Q: What does r2SCAN+rVV10 give for Na2WTcO6 in P2_1/c, #14?
A: The magnetic moment is 0.00 μB/atom.

Q: What does DFT-PBE give for Y2NCl3 in C2/c?
A: The density is 3.70 g/cm³, the energy above competing phases is 13 meV/atom and the cohesive energy is 5.14 eV/atom.

Task: estimate the r2SCAN0 result for MgSiF6 in R-3.
Answer: formation energy -3.73 eV/atom

Q: What does DFT-r2SCAN give for rubidium hexafluoroniobate(V) (RbNbF6) in P4_2/mcm, #132?
A: The formation energy is -3.40 eV/atom.

Q: What does DFT-HSE06 give for LuInS3 in P63mc?
A: The computed least direct gap is 2.09 eV.

Task: estimate the r2SCAN+rVV10 result for Cr2Te2I in Pnma, #62.
Answer: computed band gap 0.00 eV

Q: What does r2SCAN+rVV10 give for Rb3Ag3Sb2 in R-3m?
A: The volume is 32.8 Å³/atom.

Task: estimate the DFT-PBE result for BiVO4 in Cmc21.
Answer: density 6.73 g/cm³, energy above competing phases 126 meV/atom and cohesive energy 5.25 eV/atom
In the lab, BiVO4 (pucherite, Pbcn) shows a density of 6.57 g/cm³.

Task: estimate the r2SCAN+rVV10 result for Rb2Be5F12 in C222, #21.
Answer: volume 14.5 Å³/atom

Task: estimate the DFT-r2SCAN result for CsEuF3 in Pnma, #62 (remark: the magnetic order is undecided).
Answer: largest atomic moment 6.73 μB, magnetisation 0.76 T, size of the spin polarisation at Fermi level 97 % and lead of parallel spins over the best other order 1 meV per magnetic atom

Q: What does DFT-r2SCAN give for RbKCu2F6 in I422, #97?
A: The magnetic moment is 0.00 μB/atom.

Task: estimate the r2SCAN+U result for Ce2U5O13 in C2, #5 (remark: the magnetic order is undecided).
Answer: largest atomic moment 1.70 μB, magnetisation 0.47 T and lead of parallel spins over the best other order 0.0 meV per magnetic atom

Task: estimate the DFT-PBE result for Li6BaNiO6 in R-3m.
Answer: density 4.10 g/cm³, energy above competing phases 76 meV/atom and cohesive energy 4.21 eV/atom

Q: What does DFT-r2SCAN give for Mo6Ir in R-3?
A: The magnetic moment is 0.00 μB/atom.

Task: estimate the HSEsol result for CsPbBr3 in C2/c.
Answer: magnetic moment 0.00 μB/atom

Q: What does DFT-r2SCAN give for Ca2Pt3 in R-3m, #166?
A: The density is 10.52 g/cm³, the cohesive energy is 5.10 eV/atom and the states at Fermi level is 0.578 per eV per atom.

Task: estimate the HSEsol result for NaCd2GaTe4 in I-4m2, #119.
Answer: volume 32.5 Å³/atom

Q: What does r2SCAN+rVV10 give for BaSrBe2O(BO3)2 in P312?
A: The magnetic moment is 0.00 μB/atom.

Q: What does DFT-r2SCAN give for YZrFe4Si4 in P4/mmm?
A: The formation energy is -0.56 eV/atom.

Q: What does r2SCAN+U give for Bi4CuCoO8 in P4cc, #103?
A: The formation energy is -1.28 eV/atom.

Task: estimate the DFT-r2SCAN result for Cs2AgAuS2 in Pmma.
Answer: volume 33.8 Å³/atom

Task: estimate the r2SCAN+rVV10 result for GdGaI in P-3m1, #164.
Answer: volume 29.1 Å³/atom

Task: estimate the DFT-PBEsol result for SrRh2Sb2 in P3_221, #154.
Answer: volume 23.9 Å³/atom

Task: estimate the DFT-r2SCAN result for LaMnSi3 in I4mm, #107.
Answer: magnetic moment 0.00 μB/atom